Calculated properties

BaF4Zn in Cmc21 | HSE06 | computed energy band gap 7.16 eV
Sb2SnTe6Tl2 in P-31m | r2SCAN+rVV10 | computed energy band gap 0.00 eV
CuAu-ordered AsGa2P in P-4m2 | r2SCAN | density ρ 4.75 g/cm³ | ΔE vs. competing phases 8 meV per atom | cohesive energy 3.47 eV atom⁻¹
Ir2Sn3 in P63/mmc | PBEsol | B0 147 GPa
O8Pb3Sr2 in C2/m | DD-RSH-CAM | computed fundamental gap at the DD-RSH-CAM level 3.68 eV
chalcopyrite AuInTe2, (101) face, slab: large | the study of adsorption in BEEF-vdW (on RPBE's structures) | BEEF-vdW error estimate for E_ads(H) 0.10 eV | BEEF-vdW error estimate for E_ads(S) 0.16 eV | Bayesian error estimate (BEEF-vdW) for the difference in hydrogen and sulfur adsorption energies 0.15 eV
C3GaTi2Zr2 in P63/mmc | r2SCAN | shear modulus 134 GPa | E-modulus 318 GPa
SSeZn2 in P-4m2 | derived from HSE06, and from the study of doping limits (r2SCAN, against HSE06's band edges) | energy difference between the n-type and p-type doping limits 3.25 eV
Ca2Mg12Pt7 in P-6 | r2SCAN | shear modulus 27 GPa | E-modulus 73 GPa
double perovskite MnNiO6Tb2, (11-3) face | r2SCAN+U | surface formation energy 1.58 J m-2
AsTeZr in P4/nmm, (001) face | r2SCAN+rVV10 | work function Φ 4.56 eV
ScTiAs in P4/nmm, (001) surface | r2SCAN | surface formation energy 1.17 J m-2